BiSbSe3, two-dimensional crystal; GGA-PBEsol; ionization potential 5.47 eV
WMoPt3Al7 (space group P312), biaxial ε_∥ = -4.5%, (11-20) plane; vdW-DF; density of states within about 0.4 eV of the Fermi level 0.420 states/eV per atom